Relaxed structures from a DFT study of the reaction N2H4* → 2 NH2* on Ir(111) precovered with 7.8 CO per nm²

They can include metastable forms and reference structures, such as a clean host or a free molecule. Learned potentials proposed many of the starting structures, and made any amorphous part.

A slab (C8Ir96O8), relaxed in rev-vdW-DF2 with the first 64 atoms held:
112
Lattice="10.9144 0 0 -5.4572 9.4522 0 0 0 27.5" pbc="T T F"
Ir 1.364 0.788 6
Ir 4.093 0.788 6
Ir 6.822 0.788 6
Ir 9.55 0.788 6
Ir 0 3.151 6
Ir 2.729 3.151 6
Ir 5.457 3.151 6
Ir 8.186 3.151 6
Ir -1.364 5.514 6
Ir 1.364 5.514 6
Ir 4.093 5.514 6
Ir 6.822 5.514 6
Ir -2.729 7.877 6
Ir 0 7.877 6
Ir 2.729 7.877 6
Ir 5.457 7.877 6
Ir 0 0 8.228
Ir 2.729 0 8.228
Ir 5.457 0 8.228
Ir 8.186 0 8.228
Ir -1.364 2.363 8.228
Ir 1.364 2.363 8.228
Ir 4.093 2.363 8.228
Ir 6.822 2.363 8.228
Ir -2.729 4.726 8.228
Ir 0 4.726 8.228
Ir 2.729 4.726 8.228
Ir 5.457 4.726 8.228
Ir -4.093 7.089 8.228
Ir -1.364 7.089 8.228
Ir 1.364 7.089 8.228
Ir 4.093 7.089 8.228
Ir 0 1.575 10.456
Ir 2.729 1.575 10.456
Ir 5.457 1.575 10.456
Ir 8.186 1.575 10.456
Ir -1.364 3.938 10.456
Ir 1.364 3.938 10.456
Ir 4.093 3.938 10.456
Ir 6.822 3.938 10.456
Ir -2.729 6.301 10.456
Ir 0 6.301 10.456
Ir 2.729 6.301 10.456
Ir 5.457 6.301 10.456
Ir -4.093 8.665 10.456
Ir -1.364 8.665 10.456
Ir 1.364 8.665 10.456
Ir 4.093 8.665 10.456
Ir 1.364 0.788 12.684
Ir 4.093 0.788 12.684
Ir 6.822 0.788 12.684
Ir 9.55 0.788 12.684
Ir 0 3.151 12.684
Ir 2.729 3.151 12.684
Ir 5.457 3.151 12.684
Ir 8.186 3.151 12.684
Ir -1.364 5.514 12.684
Ir 1.364 5.514 12.684
Ir 4.093 5.514 12.684
Ir 6.822 5.514 12.684
Ir -2.729 7.877 12.684
Ir 0 7.877 12.684
Ir 2.729 7.877 12.684
Ir 5.457 7.877 12.684
Ir 0.006 0.015 14.885
Ir 8.187 0.015 14.886
Ir 1.353 2.371 14.909
Ir 4.087 2.377 14.893
Ir 6.842 2.364 14.89
Ir -2.706 4.73 14.91
Ir -0.004 4.72 14.95
Ir 2.723 4.706 14.915
Ir 5.467 4.712 14.886
Ir -4.073 7.085 14.883
Ir 1.348 7.068 14.892
Ir 4.086 7.083 14.882
Ir -2.721 9.449 14.886
Ir -0.005 9.438 14.885
Ir -1.353 2.36 14.955
Ir -1.363 7.08 14.962
Ir 2.752 1.57 17.032
Ir 5.465 1.57 17.027
Ir 6.825 3.929 17.035
Ir 5.436 6.32 17.033
Ir -4.104 8.649 17.036
Ir 4.101 8.625 17.04
Ir 1.392 8.65 17.029
Ir 2.77 6.325 17.051
Ir -1.384 3.929 17.247
Ir 0.03 1.506 17.285
Ir 8.145 1.527 17.299
Ir 1.412 3.925 17.258
Ir 4.159 3.937 17.304
Ir -2.786 6.315 17.281
Ir 0.047 6.33 17.281
Ir -1.36 8.718 17.291
C 0.145 1.167 19.102
C 7.867 1.305 19.115
C -1.483 3.886 19.095
C 1.554 3.851 19.1
C 4.513 3.936 19.118
C -3.102 6.405 19.102
C 0.205 6.512 19.114
C -1.415 9.081 19.105
O 0.206 0.935 20.233
O 7.681 1.15 20.245
O -1.538 3.853 20.249
O 4.772 3.935 20.245
O -3.304 6.486 20.238
O -1.459 9.322 20.235
O 1.645 3.799 20.251
O 0.296 6.641 20.259
